{"compound": "Zn3HgS3Te", "space_group": "Pmm2", "method": "Stillinger-Weber (force field)", "atomic volume [Å³/atom]": 23.1}
{"compound": "rhombohedral Ga₅N₃As₂", "space_group": "R3m, rhombohedral", "system": "-1% (101̄0) biaxial strain", "method": "CHGNet 0.3.0 (machine-learned potential)", "strain energy [meV per atom]": 1.062, "mean in-plane normal stress in the tension-positive convention [GPa]": -1.026}
{"compound": "trigonal Sr₃SSe₂", "space_group": "P3̄m1, trigonal", "system": "[11̄00] axis strained uniaxially by +0.5%", "method": "HSE06", "remark": "without LO-TO splitting", "ω_max(Γ) [cm⁻¹]": 233}
{"compound": "trigonal Sc₂O₂S", "space_group": "P3̄m1, trigonal", "method": "PBEsol", "compression modulus [GPa]": 149}
{"compound": "trigonal Ti₂ZrS₄Se₂", "space_group": "P3m1, trigonal", "method": "HSE06+D3(BJ)", "calculated lowest direct bandgap [eV]": 0.655}
{"compound": "tetragonal Al₄Pb", "space_group": "I4/m, tetragonal", "method": "HSE06", "remark": "without LO-TO splitting", "ω_max(Γ) [cm⁻¹]": 262}
{"compound": "trigonal Cd₃Sn₃S₄Se₂", "space_group": "P3m1, trigonal", "system": "using the Pb₃Sn₃S₄Se₂ cell parameters", "method": "HSE12s", "calculated lowest direct bandgap [eV]": 0.827}
{"compound": "Lu2WO6", "space_group": "I-42m", "method": "r2SCAN+rVV10", "ΔEf [eV per atom]": -3.22}
{"compound": "monoclinic MnRh₂", "space_group": "C2/m, monoclinic", "method": "BEEF-vdW", "remark": "not the ground state", "magnetic moment per atom [μ_B/atom]": 1.07}
{"compound": "tetragonal ordered Ta₂Si₀.₇₅Ge₀.₂₅", "space_group": "P422, tetragonal", "method": "MACE-MPA-0 (machine-learned potential)", "ΔEf [eV per atom]": -0.50}
{"compound": "orthorhombic SiC", "space_group": "Imm2, orthorhombic", "system": "pressurized to 15 GPa", "method": "mTASK", "calculated band-gap energy [eV]": 0.86, "measured": "SiC (6H, P63mc) at ambient pressure: band gap 3.02 eV (low temperature)"}
{"compound": "monoclinic TiPt₂S₃Se₃", "space_group": "Cm, monoclinic", "method": "RS-DDH", "calculated lowest direct bandgap [eV]": 0.995}
{"compound": "TeSe2", "space_group": "P41212", "method": "PBEsol", "calculated band-gap energy [eV]": 0.23}
{"compound": "tetragonal BeCu₂Br₄", "space_group": "I4̄2m, tetragonal", "method": "r2SCAN", "low-frequency dielectric constant": 5.8}
{"compound": "orthorhombic CaLaPd", "space_group": "Cmcm, orthorhombic", "method": "vdW-DF-cx", "ΔEf [eV per atom]": -0.51}
{"compound": "rhombohedral ordered LaTe₀.₅S₀.₅", "space_group": "R3̄m, rhombohedral", "method": "SevenNet-l3i5 (machine-learned potential)", "G_VRH [GPa]": 24.08, "E_VRH [GPa]": 63.59, "c11 [GPa]": 92.70, "c12 [GPa]": 36.01, "c13 [GPa]": 49.95, "c33 [GPa]": 74.48}